Simulation summary

Na<sub>3</sub>(BF<sub>4</sub>)F<sub>2</sub> in I-4 | r2SCAN+rVV10 | lowest zone-centre optical mode frequency: -22 cm^-1 | highest phonon frequency at Γ with the non-analytical term correction: 1163 cm^-1
Na<sub>2</sub>Ge<sub>3</sub>P<sub>3</sub> in C2/m | r2SCAN+rVV10 | lowest zone-centre optical mode frequency: 49 cm^-1 | highest phonon frequency at Γ with the non-analytical term correction: 394 cm^-1